Calculated properties

formula, case, functional, remark, activation energy Ea measured from the adsorbed state [eV], energy of the transition state with respect to the infinitely separated reactants [eV], "Ea,rev (from adsorbed products) [eV]", maximum rise in energy from any state to a later one on the full reaction and desorption profile [eV]
(101) face of α-cristobalite (SiO₂) bearing 4.9 single silanols (≡Si–OH) per square nanometre, "reaction La-O-H* + Ti(OMe)4 → La-O-Ti(OMe)3* + MeOH (next cycle's ligand exchange; following O-H* + LaCp3 → O-La(C5H5)2* + CpH and then O-La(C5H5)2* + H2O → O-La(C5H5)(OH)* + CpH and then O-La(C5H5)(OH)* + H2O → O-La(OH)2* + CpH; the grafted La is bonded to two O and two OH of the surface), 1.63 nm² cell", rev-vdW-DF2//r2SCAN+rVV10, r2SCAN+rVV10 missed its lab check on barriers; the starting surface has a lower form, 0.65, -1.46, 0.21, 1.10